First-principles data

At the DFT (r2SCAN) level, Sr2MgTeO6 in R-3 shows a calculated density of 5.65 g cm⁻³, a signed distance to the hull of all other phases (positive above) of -64 meV per atom and a cohesive energy of 5.01 eV atom⁻¹.

At the r2SCAN+rVV10 level, ordered In0.5Al0.5S in I4/mcm shows a calculated density of 3.76 g cm⁻³, a signed distance to the hull of all other phases (positive above) of 80 meV per atom and a cohesive energy of 4.07 eV atom⁻¹.